Calculated properties

## CH3I adsorbed on Al-terminated NiAl(100)
rev-vdW-DF2 results
remark: this method missed its lab check on binding energies
ΔG_ads (harmonic approximation, 200 °C, 10 Pa): 0.35 eV
ΔG_ads (harmonic approximation, 300 °C, 10 Pa): 0.57 eV
ΔG_ads (harmonic approximation, 400 °C, 10 Pa): 0.78 eV

## RuO4 adsorbed on the Al/Ru-terminated RuAl(110) surface
optB88-vdW//rev-vdW-DF2 results
remark: the same calculation in rev-vdW-DF2 missed its lab check on binding energies
ΔG_ads (harmonic approximation, 200 °C, 10 Pa): -5.33 eV
ΔG_ads (harmonic approximation, 300 °C, 10 Pa): -5.06 eV
ΔG_ads (harmonic approximation, 400 °C, 10 Pa): -4.79 eV

## CH2NCCH adsorbed on Al/Cu-terminated η2-CuAl(001) (axes b < c < a)
r2SCAN+rVV10//rev-vdW-DF2 results
remark: the same calculation in rev-vdW-DF2 missed its lab check on binding energies
ΔG_ads (harmonic approximation, 200 °C, 10 Pa): -2.23 eV
ΔG_ads (harmonic approximation, 300 °C, 10 Pa): -1.94 eV
ΔG_ads (harmonic approximation, 400 °C, 10 Pa): -1.64 eV

## Al(CH3CH(CH2)CH3)2Cl adsorbed on Al-terminated Ni2Al3(10-11)
optB88-vdW//rev-vdW-DF2 results
remark: the same calculation in rev-vdW-DF2 missed its lab check on binding energies
ΔG_ads (harmonic approximation, 200 °C, 10 Pa): -0.73 eV
ΔG_ads (harmonic approximation, 300 °C, 10 Pa): -0.44 eV
ΔG_ads (harmonic approximation, 400 °C, 10 Pa): -0.15 eV

## adsorbed AlH2(CH3) on the Al-terminated ZrAl3(110) slab in the D0₂₃ structure
rev-vdW-DF2 results
remark: this method missed its lab check on binding energies
ΔG_ads (harmonic approximation, 200 °C, 10 Pa): -0.87 eV
ΔG_ads (harmonic approximation, 300 °C, 10 Pa): -0.60 eV
ΔG_ads (harmonic approximation, 400 °C, 10 Pa): -0.33 eV